First-principles data

## Ca2IrZn3Ga4 in P-4m2
DFT (r2SCAN) results
zz component of the Ca electric-field-gradient tensor in its principal axis system: -0.61 ×10²¹ V/m²
EFG asymmetry (Ca): 0.25
absolute value of eQV_zz/h at the calcium nucleus: 0.598 MHz
highest NQR transition frequency for Ca: 0.127 MHz

## NaSr2YSe4 in P2/m
r2SCAN+rVV10 results
me* along b: 0.29 mₑ
conduction-band effective mass along the [101] axis: 0.34 mₑ
conduction-band effective mass along the [10−1] axis: 3.6 mₑ

## Cs2PdAuO4 in Amm2
DFT (r2SCAN) results
effective valence band density of states (300 K): 1e+20 cm⁻³
energy separation to the next valence band of the same spin: 0.01 eV
energy distance to the opposite-spin VBM: 0.22 eV

## Sc6Ru2Bi in Immm
DFT (r2SCAN) results
atomic volume: 21.8 A^3/atom